Calculated properties

[DD-PBE0 on HSE06 geometries] alpha-Al2O3, hydrogen interstitial defect (H(i)), charge 0, spin 1/2, about S6 symmetry, nucleus: Al with 6 O at 1.85 to 1.97 Å, 3.66 Å from the atom with the most spin, mean of 6 alike (remark: this charge is never the stable one; the isotropic part lacks core polarization): a_iso(²⁷Al) = 4.37 MHz, ²⁷Al anisotropic hyperfine constant b (A∥ = a + 2b) = 0.65 MHz
[DFT-HSE06] rutile TiO2 (P42/mnm), oxygen vacancy adjacent to aluminum replacing titanium (V(O)–Al(Ti)), charge 0, spin 1/2, about C1 symmetry, nucleus: Al with 5 O at 1.76 to 1.95 Å, part of the defect, 2.87 Å from the atom with the most spin (remark: the isotropic part lacks core polarization): a_iso(²⁷Al) = 22.5 MHz, ²⁷Al anisotropic hyperfine constant b (A∥ = a + 2b) = 0.57 MHz
[DFT-HSE06] AlN, arsenic replacing aluminum (As(Al)), charge -1, spin 1/2, about Cs symmetry, nucleus: Al with 4 N at 1.89 to 1.90 Å, 2.81 Å from the atom with the most spin, mean of 2 alike (remark: this charge is never the stable one; the isotropic part lacks core polarization): a_iso(²⁷Al) = -2.41 MHz, ²⁷Al anisotropic hyperfine constant b (A∥ = a + 2b) = 1.97 MHz
[DFT-HSE06] HfZrO4 (Pc), Al on Hf's site, polar orthorhombic phase, Hf and Zr in alternate (001) planes, charge +1, spin 1, about C1 symmetry, nucleus: Al with 5 O at 1.84 to 1.94 Å, part of the defect, 1.94 Å from the atom with the most spin (remark: a lower, rearranged state exists; the isotropic part lacks core polarization): a_iso(²⁷Al) = -15.4 MHz, ²⁷Al anisotropic hyperfine constant b (A∥ = a + 2b) = -0.39 MHz